DFT results

- AsI₃ [P3̄1m, no. 162], sheet, 4 ML: PBE+D3(BJ) EA 4.07 eV
- Mg2CaCl6 [C2/m], sheet, 1 layer: HSE06 ionization potential (IP) 9.18 eV
- rock-salt NbC [Fm-3m], (001) surface, 13.4 Å film: PBE electronic DOS in a window of about ±0.2 eV centered on the Fermi energy 0.345 states/eV per atom
- (001)-oriented orthorhombic CaCl₂ surface [Pnnm, no. 58], d_slab = 4.1 Å: rSCAN (remark: doubtful: it includes the strain energy of another functional's geometry) specific surface energy 0.31 J/m^2
- CoPd₂Ni [Pmmm, no. 47]: PBEsol electronic DOS in a window of about ±0.2 eV centered on the Fermi energy 1.188 states/eV per atom, average electron speed at the Fermi level 2.819 10⁵ m/s, spin polarisation of the electronic states near the Fermi level -72.10 %, max. atomic spin moment ms 2.036 μ_B
- Hf₂ZrSnO₈ [I4̄2m, no. 121]: revPBE (remark: doubtful: it includes the strain energy of another functional's geometry) Hf₃ZrO₈–ZrSn₃O₈ mixing energy (I4̄2m endmembers as reference) -5.194 meV atom⁻¹
- (311)-oriented Ni surface, d_slab = 8.3 Å: PBE electronic DOS in a window of about ±0.2 eV centered on the Fermi energy 1.559 states/eV per atom, spin polarisation of the electronic states near the Fermi level -78.23 %, max. atomic spin moment ms 0.748 μ_B
- LiC6 [P6/mmm]: PBEsol average volume per atom 8.4 A^3/atom
- (0001)-oriented hexagonal Gd₂O₃ surface, d_slab = 17.9 Å: WC magnetic moment per atom 2.80 Bohr magnetons per atom
- ordered CuBr₀.₇₅Cl₀.₂₅ [P4̄3m, no. 215]: PBEsol average volume per atom 21.0 A^3/atom
- CdIn [Cmmm], (010) surface, 18.9 Å film: PBEsol work function Φ 4.08 eV
- CsZnF3 [Pm-3m]: PBEsol frequency of the highest optical mode at Γ in the computed cell 426.8 cm-1
- GeBi₂Te₄, neutral vacant Bi site (VBi) (site 1 of 2) in a sheet, in-plane strain εxx = εyy = +1%, 28 atoms per cell: PBEsol z_max − z_min of the atomic positions 10.90 Å, average outward displacement of the defect's nearest neighbors -0.063 Å, largest host-atom relaxation distance 0.433 Å
- ScAu₂In, (110) film, thickness ≈ 7 Å, Li substituted for the outermost Au: r2SCAN (remark: doubtful) electronic DOS in a window of about ±0.2 eV centered on the Fermi energy 0.755 states/eV per atom
- HfO₂, (101) film, thickness ≈ 9 Å, Se substituted for the outermost O: PBEsol ionization potential (IP) 5.83 eV
- (112̄0)-oriented Al₄P₂AsSb surface [R3m, no. 160], d_slab = 6.1 Å: revPBE EA 4.80 eV
- Ti₂MoWFe₈ [P3m1, no. 156]: r2SCAN magnetic moment per atom 1.25 Bohr magnetons per atom
- V₂CN [P4/mmm, no. 123], substitutional W on the vanadium site (W_V) (next to 4 C and 2 N), 1-in-16 replacement: PBE ΔE_sub 1.56 eV
- GeSi₂O₆ [C2, no. 5]: WC average volume per atom 12.4 A^3/atom
- LaCu₂Si₂ [I4/mmm, no. 139]: PBEsol computed energy gap 0.00 eV; vs lab value: band gap = 0 eV (ThCr2Si2 type, a metal, no gap)
- (110)-oriented CdPdO₂ surface [Pmna, no. 53], d_slab = 5.3 Å: HSEsol computed Eg^dir 2.230 eV
- PtPdSi [C2/m], Zn substituting for Pd, 1 in 8: PBEsol electronic DOS in a window of about ±0.4 eV centered on the Fermi energy 0.444 states/eV per atom
- (112̄0)-oriented NbSiC₂ surface [R3m, no. 160], d_slab = 4.8 Å: PBEsol average nearest-neighbor distance ⟨dNN⟩ 1.885 Å, height difference between the highest and lowest nuclei in the film 3.332 Å, closest atom–atom distance 1.817 Å
- (0001)-oriented rhombohedral Sb surface, d_slab = 11.1 Å: LDA (remark: doubtful: it includes the strain energy of another functional's geometry) specific surface energy 0.34 J/m^2